First-principles data

| crystal | symmetry | case | theory | remark | result | lab value |
|---|---|---|---|---|---|---|
| amorphous In-Ga mixed oxide with a molar In-to-Ga ratio of 1:1 | - | In atom (neighbours O at 2.04, 2.09, 2.13, 2.14 and 2.18 Å; nearest metal Ga at 2.94 Å; 4.82 Å from the defect) at an O vacancy holding one H (charge 0; as H on metal; the missing O was bonded to 2 In and 1 Ga; nearest metals Ga at 2.0 Å, In at 2.0 Å, In at 2.1 Å, In at 3.7 Å and Ga at 3.7 Å) | r2SCAN | a learned potential made the glass; it may ionize in a larger cell; this form is never the stable one in HSE06 | s-like net spin within the atom's PAW radius 0.004 electrons; p-electron spin moment of the atom within its PAW sphere 0.001 electrons; atomic d spin population ρd within the PAW radius 0.000 electrons | - |
| clean monoclinic HfO2(001) surface | - | F atom (in BF2; bonded to B, and to Hf of the surface) of reacted BF3 (split into BF2 (on Hf and O) and F (on Hf)), surface coverage 0.95 nm⁻² | r2SCAN+rVV10 | the surface is metastable, as it has a lower form; other products may be lower | bond distance R(F–B) 1.55 Å; interatomic distance of the F-Hf bond (adsorbate to substrate) 2.12 Å; perpendicular height above the outermost heavy atom of the adsorbate-free substrate 0.5 Å | - |
| diamond cubic Si | Fd-3m | In on Si's site next to In on Si's site, in its lowest form at each charge | HSE06 | - | trap level Et − Ev (0/-) 0.81 eV; pressure dependence of the (0/-1) level above EV, d(ET − EV)/dP -3 meV/GPa; ∂(E_CBM − ε(0/-1))/∂P -14 meV/GPa | - |
| Q³ α-cristobalite SiO2(101) surface (4.9 SiOH nm⁻²) | - | band of the C-H stretch of CH2 bonded to two C (the lower in wavenumber of 2 such; one mode per cell) at the reacting site after the step Ru(chd)(CO)3 → Ru(chd)(CO)2* + CO (chd = 1,3-cyclohexadiene), cell covering 1.6 square nanometres | r2SCAN+rVV10 | such values missed their lab check in r2SCAN+rVV10; the product may have lower forms | harmonic wavenumber 2985 1/cm; Morse estimate of the anharmonic vibrational wave number 2851 1/cm; harmonic wavenumber with deuterium substituted for hydrogen 2176 1/cm | - |
| layered hexagonal Al0.67Sc0.33N alloyed with Mg and Si (8.33% and 8.33% of the cation sublattice, respectively), flat layers imposed | - | stress-free, Al24Sc16Si4Mg4N48 SQS supercell, one configuration | r2SCAN | not checked against measurements | a-axis lattice parameter 3.445 Å; c-axis lattice parameter 4.285 Å | - |
| amorphous Ga-Zn mixed oxide with a molar Ga-to-Zn ratio of 1:1 | - | Ga atom (neighbours O at 1.89, 1.96, 2.10, 2.17 and 2.27 Å; H at 1.63 Å; nearest metal Ga at 2.97 Å; 1.63 Å from the defect) at interstitial H (charge -1; as H on metal; nearest metals Ga at 1.6 Å, Zn at 2.2 Å, Ga at 2.5 Å, Zn at 2.9 Å and Zn at 3.0 Å) | LAK ΔSCF on r2SCAN geometries | not checked against measurements; a learned potential made the glass; usually not the lowest form at this charge; without the cell's charged background, about 0.2 eV higher per unit of positive charge | core-electron binding energy shift ΔCEBE of Ga 2p from the Ga mean in the defect-free film -0.21 eV | - |
| bare Co(0001) | - | ordered monolayer of the carboxylic acid C13H23F3O2 (R-COOH → RCOO* + ½ H2, R = 12,12,12-trifluorododecyl), 3.81 molecules per nm², 1 per cell | BEEF-vdW on rev-vdW-DF2 geometries | this kind of calculation missed its lab check; such changes were mostly too negative | Φ_coated − Φ_uncoated -0.39 eV | - |
| an O vacancy with added H near the interface of orthorhombic Hf0.5Zr0.5O2(100) on amorphous SiO2 | - | 5.7 Å into the amorphous SiO2 from interface 1 | r2SCAN | one site in one model; not checked against measurements | E_bind of H (isolated-atom reference, positive = stable against loss of the atom), same charge 0 with and without the atom 2.10 eV; binding energy (positive if bound) relative to a free H atom (Fermi level at the CBM of orthorhombic Hf0.5Zr0.5O2) 2.10 eV | - |
| interstitial oxygen near the interface of SiO2 on Si3N4 | - | 5.8 Å into the amorphous SiO2 from interface 1, bonded to 1 O + 1 Si at charge 0, bonded to 2 Si at charge -2, Fermi level at the VBM of amorphous Si3N4, against O2 molecules | HISS | one site in one model; the defect moves or rebonds away from this site; its depth differs with its charge; not checked against measurements | formation energy of the -2 charge state 3.40 eV | - |
| CdTe | - | As(Te), spin magnetic moments of 1 and 0 μB in charge states 0 and -1, respectively | HISS | one charge is never the lowest (negative U); this method missed its lab check | trap level Et − Ev (0/-) 0.26 eV; trap depth Ec − Et (0/-) 1.59 eV | CdTe (F-43m): defect level above the valence band = 90 meV (polycrystal, for As, acceptor, low-temperature photoluminescence), defect level above the valence band = 92 meV, or 0.092 eV (for As, acceptor, Te site, photoluminescence) |
| Hf/o-Hf0.5Zr0.5O2/Hf stack in short circuit ((001)-oriented Pca2_1 film, (0001)-oriented metal) | - | abrupt monodomain MFM stack, ordered alloy of 8 cation layers, hcp Hf strained to the ferroelectric's lattice, P with respect to cubic fluorite | RPBE on r2SCAN+rVV10 geometries | the same calculation in r2SCAN+rVV10 missed its lab check; the electrode is strained by up to 5.1%; includes any change in the interface's bonding | change in electron Schottky barrier height on polarization reversal (P away from minus toward the electrode) -0.55 eV | - |
| the aqueous reaction S(O)2(OH)(OOH) + H16Si10 (SMILES [SiH2]1[SiH]2[SiH2][SiH]3[SiH2][SiH]1[SiH2][SiH]([SiH2]2)[SiH2]3) → H2SO4 + H16OSi10 (SMILES O[SiH]1[SiH]2[SiH2][SiH]3[SiH2][SiH]([SiH2]2)[SiH2][SiH]1[SiH2]3) | - | undissociated molecules at 1 mol/L in pure water, no explicit solvent | DLPNO-CCSD(T)/CBS//B3LYP-D4 plus ωB97M-V/SMD solvation | checked against only a few measurements | ΔG_rxn at 25 °C -431.3 kJ/mol | - |
| aqueous cleavage of the Si-O bond of Si(OH)3-OH by water (helped by ethylenediamine) | - | 3 added explicit waters, c(etchant) = 1 mol/L, along the associative path | ωB97M-V/SMD//B3LYP-D4 | this method missed its lab check | electronic complexation energy (reactant complex minus separated reactants) -66.6 kJ/mol; electronic energy ΔE of transition state 1 (hydrogen transfer and Si–O bond formation) referenced to the free reactants -12.7 kJ/mol; electronic energy ΔE of the addition intermediate referenced to the free reactants -45.9 kJ/mol; ΔE‡_elec (separated reactants → TS2, Si–O bond rupture, 2 × H transfer) -11.1 kJ/mol; electronic energy change from the isolated reactants to the product complex -62.6 kJ/mol | - |
| amorphous In-Ga mixed oxide with a molar In-to-Ga ratio of 1:5 | - | O atom (bonded to 3 Ga; 2.70 Å from the defect) at an O vacancy with one H 3.0 Å away (charge -1; as H on metal; the missing O was bonded to 3 Ga; the metals nearest to the vacant site are Ga at 1.4 Å, Ga at 1.7 Å, Ga at 2.2 Å, Ga at 3.5 Å and Ga at 3.5 Å) | LAK on r2SCAN geometries | such values missed their lab check; a learned potential made the glass; metals trap two of the electrons, and in HSE06 such forms are almost never as stable as charge +1; includes a lasting rearrangement of the glass | ¹⁷O quadrupole coupling constant (C_Q) 5.31 MHz | - |
| amorphous GeS2 | - | reaction S-S + NH3 → S-NH2 + H-S of one molecule with one S-S bond, at one 2.02 Å bond picked as typical, with the attacked S bonded to 1 S and 1 Ge, and the leaving S to 1 S and 1 Ge at an angle of 105° to the bond | PBE0-D3(BJ) on r2SCAN+rVV10 geometries | barely checked against measurements; a learned potential made the glass; probably about 0.2 eV too low, to judge by coupled cluster on molecules; the highest of 2 saddles | TS energy (relative to the isolated molecule and bare glass) 2.46 eV; activation energy Ea from the lowest-energy pre-reaction state at the bond 2.81 eV | - |
| O_i near the a-SiO2/a-InGaZnO4 interface | - | 1.8 Å deep in the amorphous SiO2 measured from interface #1, number of Si bonds 2 for charge +2 e and 2 for charge -2 e | r2SCAN | one site in one model; the same calculation in HSE06 missed its lab check | Et − Ev (0/-2), a-InGaZnO4 1.22 eV | - |